Compound, Space group, Case, experiment, Theory, Remark, Result
triclinic Ca₃N₂, "P1̄, #2", -, "Ca3N2 (Ia-3): formation enthalpy -439.6 kJ/mol, or -0.9112 eV/atom (298 K)", PBEsol, -, ΔEf -0.8 eV atom⁻¹
monoclinic Nb₄MgNa₂O₈, "P2/m, #10", -, -, "r2SCAN for the defects, against the other code's G0W0 band edges", -, p-type pinning level above the G0W0 valence band edge 0.27 eV; E_CBM(G0W0) − EF at the n-type doping limit 1.81 eV
orthorhombic NiYGe₂(131) surface, "Cmcm, #63", -, -, RPBE, "on (131), next to Ni", RPBE activation energy for H₂ dissociation from the gas phase 0.24 eV; RPBE activation energy for H₂* dissociation 0.36 eV; RPBE transition-state energy for H₂ dissociation 0.24 eV
hexagonal In₃B₇N₁₀, "P6̄, #174", -, -, r2SCAN, -, ΔEf -0.9 eV atom⁻¹
tetragonal UNTe, "P4/nmm, #129", -, -, r2SCAN, -, bulk modulus B 40 GPa
TiP2O6F2, P-3m1, -, -, r2SCAN+D4, -, net magnetic moment μ 0.0 μB/atom
orthorhombic CoPO₄, "Cmcm, #63", -, -, r2SCAN, -, mass per unit volume 4.01 g/cm^3; energy relative to the most stable decomposition products -16 meV atom⁻¹; energy of cohesion 5.13 eV atom⁻¹
Ca3(PO4)2, P-1, O vacancy, -, "the study of a defect (r2SCAN, against HSE06's band edges)", -, "E_form (mid-gap Fermi level, growth conditions favoring the defect) 1.12 eV"